Calculations on Ga₂AlP₂As [P3m1, trigonal] (pressurized to 2 GPa) with PBEsol yield an ε_s of 12.3. With LDA (VWN), we obtain for Ca2OS [P-4m2] (remark: doubtful) a hole eff. mass (directional harmonic avg.) of 0.755 m₀. Calculations on Mg₂PdZn [P4/mmm, tetragonal] (ε_[001] = -0.5%, uniaxial) with PET-OMat-S (machine-learned potential) yield a lowest zone-center optical phonon frequency (negative if imaginary) of 97.93 cm⁻¹. Calculations on Sc₂Ge₂Te₅ [P3̄m1, trigonal] with vdW-DF yield a calculated lowest direct band-gap energy E_dir of 0.739 eV.